Calculated properties

NaTaWN4 (Pmn21)
functional: r²SCAN+rVV10
atomic volume: 14.4 Å^3/atom

Ti3MoN4 (Pm-3m)
functional: r2SCAN
magnetization M: 0.00 μB/atom

CoSnF7 (C2221)
functional: r²SCAN+U+rVV10
atomic volume: 12.1 Å^3/atom

β-K2SO4-type barium orthosilicate
functional: r2SCAN
reaction energy for SiO2(s) release: 2.66 eV per formula unit of SiO₂

ZrTiCrMn3 (P63mc)
functional: r2SCAN
magnetization M: 0.62 μB/atom

LuScCr4Si4 (P4/mmm)
functional: r2SCAN
enthalpy of formation: -0.50 eV atom⁻¹

TmFePd6 (P4/mmm)
functional: PBEsol+DMFT at 600 K with a fixed double counting, paramagnetic
remark: 4f levels left out
calculated paramagnetic-phase band gap from dynamical mean-field theory: 0.0 eV

Mg15Mo4O21 (C2/m)
functional: r²SCAN+U
K0: 160 GPa

CuNi4O5 (I4/m), (310) surface
functional: r²SCAN+U
surface energy γ: 0.90 J/m2

NiHf2O5 (C2/m)
functional: r²SCAN+U
magnetization M: 0.05 μB/atom

KMnGa3 (Pm-3m)
functional: r2SCAN
modulus of rigidity (G): 38 GPa
modulus of elasticity: 92 GPa

Ba2NbMoO6 (I41/amd)
functional: r2SCAN
K0: 168 GPa

NbRuWTe6 (Pmn21)
functional: r²SCAN+rVV10
enthalpy of formation: -0.30 eV atom⁻¹

Ca3Ni5 (P63/mmc)
functional: r2SCAN
calculated bandgap: 0.00 eV

ZnScInSe4 (C2/c)
functional: r²SCAN+rVV10
ρ: 5.09 g cm⁻³
cohesive energy Ec: 3.88 eV atom⁻¹

AlO(NO3) (F-43m)
functional: r2SCAN
calculated bandgap: 1.26 eV

Sr3NiO3(O2) (Pmm2)
functional: r²SCAN+U
atomic volume: 14.5 Å^3/atom

UMnIrSn (F-43m), spin-unpolarized
functional: r2SCAN
enthalpy of formation: 0.07 eV atom⁻¹

zinc-blende ZnS (F-43m)
functional: r2SCAN
K0: 79 GPa
observed: bulk modulus = 77 GPa (zincblende)

LiZn2FeS4 (Pmc21)
functional: r2SCAN
atomic volume: 19.7 Å^3/atom

Fe9Co4 (I4/m)
functional: r2SCAN
ρ: 8.19 g cm⁻³
formation energy with respect to competing phases: 1 meV atom⁻¹
cohesive energy Ec: 4.84 eV atom⁻¹
total density of states (TDOS) at EF: 0.35 per eV per atom

TiVSi4 (P6422)
functional: r2SCAN
atomic volume: 13.2 Å^3/atom

AlVO3 (P-1)
functional: r²SCAN+U
largest site-resolved magnetic moment: 1.49 μ_B
magnetization: 0.00 T
ferromagnetic stabilization energy relative to the lowest competing magnetic order: -25 meV per magnetic atom

Co3Ni4Pt (Pmmm)
functional: r²SCAN+DMFT at 600 K with a fixed double counting, paramagnetic
largest equal-time local moment ⟨m_z²⟩^(1/2) from dynamical mean-field theory (DMFT): 1.64 μ_B
max. long-lived local moment mz (DMFT, PM phase): 0.95 μ_B